Calculated properties

Compound	Space group	Functional	Result
Rb$_{2}$PdAs$_{2}$	Cmcm	r2SCAN, of the electrons alone, at long wavelengths	birefringence δ 0.620; RI 2.626
Ca$_{2}$TiSnO$_{6}$	R3	r2SCAN, static, by perturbation theory	static powder d$_{eff}$ 1.81 pm/V; largest zero-frequency second-harmonic coefficient d for co-polarized fields 3.36 pm/V
SrCoO3	I4/mmm	r2SCAN meta-GGA	theoretical energy gap 0.00 eV
SrTi(PO$_{4}$)$_{2}$	C2/c	HSE06 hybrid DFT	theoretical E$_{g}$ (direct) 4.56 eV